Calculated properties

chalcostibite-type CuSbSe$_{2}$, +3% isotropic strain within the (001) plane
functional: PBE
V/N: 25 Å3/atom

ordered Ga$_{0.4}$Al$_{0.6}$As (R3m)
functional: r²SCAN
V/N: 23 Å3/atom